1. V2B (I4/mcm, No. 140): PET-OMAD-S (machine-learned potential) bulk modulus 220 GPa
2. Au3Ge (Pmmn): PET-OMat-S (machine-learned potential) bulk modulus 110 GPa
3. CaHfN2 (Pmmn): BLYP bulk modulus 116 GPa
4. Ta2Mn4GeSi (P4/mmm, No. 123), constrained to the V2Mn4GeSi lattice: HSE06 bulk modulus 401 GPa
5. Zn4SSeTe2 (C2/m): SevenNet-0 (machine-learned potential) bulk modulus 71 GPa
6. Ru2Sn3Pb (Fmm2): r2SCAN bulk modulus 123 GPa
7. GaTaO4 (Cmmm, No. 65): r2SCAN bulk modulus 219 GPa
8. NiS2 (P-3m1, No. 164): vdW-DF-cx bulk modulus 76 GPa; vs measured: NiS2 (vaesite, Pa-3): bulk modulus 109 GPa (isothermal, linear P-V fit to 4 GPa, static compression)
9. LaNiO6Cl (P312): HSE06 (remark: not the ground state) bulk modulus 149 GPa
10. MgCuP (P4/nmm): BEEF-vdW bulk modulus 89 GPa
11. NbMnAs (P-62m, No. 189): LDA (remark: not the ground state; doubtful: it relaxed to a cell whose proportions differ from the given one's by over 8%) bulk modulus 240 GPa
12. Bi2S3 (R-3c, No. 167): PBEsol bulk modulus 55 GPa; vs measured: Bi2S3 (Pnma): bulk modulus 36.6 GPa
13. Co3AgPt2Sb6 (R-3, No. 148): PET-OMat-S (machine-learned potential) bulk modulus 111 GPa
14. BaCdPCl (R3m): r2SCAN bulk modulus 22 GPa
15. PdP2 (Pa-3, No. 205), constrained to the NiP2 lattice: PET-OMat-S (machine-learned potential) bulk modulus 297 GPa
16. SrZrTi2O7 (C2, No. 5): MACE-MPA-0+D3(BJ) (machine-learned potential) bulk modulus 97 GPa
17. Ti3MnPt12 (Im-3m, No. 229), constrained to the MnCr3Pt12 lattice: PBEsol bulk modulus 291 GPa
18. monoclinic SrC2: PET-OMat-S (machine-learned potential) bulk modulus 44 GPa
19. CsK5P2 (P3m1), on the lattice of RbK5P2: r2SCAN bulk modulus 17 GPa
20. Ag4CuIn3 (P3m1): PET-OMat-S (machine-learned potential) bulk modulus 63 GPa
21. Co2Pt3Ni2 (R3m, No. 160): EAM (force field) bulk modulus 201 GPa
22. LaHg2Cd (Fm-3m, No. 225): PET-MAD-S 1.6 (machine-learned potential) bulk modulus 64 GPa
23. TiCo2PtSi4 (Pm, No. 6): SevenNet-0 (machine-learned potential) bulk modulus 154 GPa
24. Pt5Cu (P-62m, No. 189): PBEsol bulk modulus 262 GPa